First-principles data

| Crystal | Space group | Theory | Result |
|---|---|---|---|
| PtHBr | Ama2 | r²SCAN+rVV10 | mean Bader charge on platinum atoms 0.24 e; mean Bader charge on hydrogen atoms 0.01 e; mean Bader charge on bromine atoms -0.25 e |
| Mn2Pd9Au | P4/mmm | r²SCAN | mean Bader charge on manganese atoms 0.98 e; mean Bader charge on palladium atoms -0.20 e; mean Bader charge on gold atoms -0.17 e |
| Sc12C5O | C2/m | r²SCAN | mean Bader charge on scandium atoms 1.15 e; mean Bader charge on carbon atoms -2.38 e; mean Bader charge on oxygen atoms -1.55 e |
| Pd4PtBi2 | C2/m | r²SCAN | mean Bader charge on palladium atoms -0.21 e; mean Bader charge on platinum atoms -0.47 e; mean Bader charge on bismuth atoms 0.65 e |